## Rb2NiIO6 in C2/m, monoclinic
HSE results
max. abs. magnetic moment per Ni atom (within atomic spheres): 0.87 Bohr magnetons
max. abs. magnetic moment per O atom (within atomic spheres): 0.10 Bohr magnetons

## intermetallic La8CuSn2 in C2/m, monoclinic
r²SCAN results
average Bader volume of La: 30.5 Å3
average Bader volume of Cu: 29.8 Å3
average Bader volume of Sn: 40.6 Å3

## K4NaCl5 (potassium sodium chloride) in R-3m, rhombohedral
r2SCAN+rVV10 results
electron density-of-states effective mass: 0.44 mₑ
effective DOS Nc (T = 300 K): 7.3e+18 cm⁻³
CB1–CB2 separation: 0.45 eV
hole effective mass: 10 mₑ
mh* (DOS): 8.5 mₑ
Nv at 300 K: 6.2e+20 cm⁻³

## intermetallic BaMgZnGa in R3m, rhombohedral
r²SCAN results
5p orbital population per Ba atom (occupied states): 6.0
barium 5p band centre (filled states only, Fermi level at zero): -14.01 eV
3d orbital population per Zn atom (occupied states): 10
zinc 3d band centre (filled states only, Fermi level at zero): -7.42 eV
4s orbital population per Ga atom (occupied states): 1.7
gallium 4s band centre (filled states only, Fermi level at zero): -6.04 eV

## Ba7In3O2 (barium indium oxide) in Cmmm, orthorhombic
r²SCAN results
modulus of hydrostatic compression: 32.7 GPa

## BaMo(PO4)2 in P-1, triclinic
r2SCAN+U results
bulk modulus divided by modulus of rigidity: 1.78
longitudinal acoustic velocity: 5.31 km s⁻¹
shear wave velocity: 3.01 km s⁻¹
Debye-averaged speed of sound: 3.35 km s⁻¹
TD: 411 K
lower limit of lattice thermal conductivity: 1.1 W/(m·K)

## intermetallic CaMg2In4 in I4/mmm, tetragonal
r²SCAN results
Fermi-level density of states: 0.42 per eV per atom

## Hf8C5 (hafnium carbide) in R-3m, rhombohedral
r²SCAN results
C11: 365 GPa
C12: 101 GPa
C13: 86.8 GPa
C33: 327 GPa
C44: 95.4 GPa
C14: 14.9 GPa

## intermetallic Zr5MnZn4 in P4/mmm, tetragonal
r²SCAN results
remark: metallic, and in good metals electrons carry most of the heat
bulk modulus divided by modulus of rigidity: 2.45
longitudinal acoustic velocity: 4.79 km s⁻¹
shear wave velocity: 2.46 km s⁻¹
Debye-averaged speed of sound: 2.76 km s⁻¹
TD: 311 K
lower limit of lattice thermal conductivity: 0.77 W/(m·K)

## intermetallic NbPt in P4/mmm, tetragonal
r²SCAN results
Fermi-level DOS including spin-orbit effects: 0.55 per eV per atom
cohesive energy with SOC: 6.45 eV/atom

## intermetallic BaAu10Bi in Pmmm, orthorhombic
r²SCAN results
mean Bader effective charge QB of Ba: 1.42 e
mean Bader effective charge QB of Au: -0.20 e
mean Bader effective charge QB of Bi: 0.60 e

## intermetallic ScHf2In3 in P4/mmm, tetragonal
r²SCAN results
plasma frequency ωp: 4.31 eV
root mean square (RMS) electron velocity on the Fermi surface: 5.41 ×10⁵ m/s
resistivity–mean free path product (ρλ): 15.3 ×10⁻¹⁶ Ω m²
ωp,min: 2.60 eV
maximum plasma energy ħω_p: 4.95 eV
ρλ product along the best axis: 11.6 ×10⁻¹⁶ Ω m²